DFT results

When Gd$_3$CoGe$_2$ [No. 62] is calculated with r2SCAN, the theoretical bandgap is 0.00 eV.
We ran r2SCAN+D4 on AsS (arsenic(II) sulfide) [No. 60] and found that its energy barrier for interlayer sliding is 4.79 meV/Å².